According to r2SCAN+rVV10, orthorhombic ScCoSi$_{2}$ (#63) has a majority-minus-minority spin polarisation of the current of 0.0 %, an rms Fermi velocity of 5.33 10⁵ m/s, a lowest plasma frequency ω$_{p}$ along any direction of 2.83 eV, a ρλ figure of merit of 12.2 10⁻¹⁶ Ω m², a minimum ρλ over the transport axes of 8.3 10⁻¹⁶ Ω m² and a product of bulk resistivity and mean free path along the least favourable axis of 31.8 10⁻¹⁶ Ω m².

At the PBEsol level, cubic Rb$_{2}$AuTl (#225) shows a majority-minus-minority spin polarisation of the current of 0.0 %.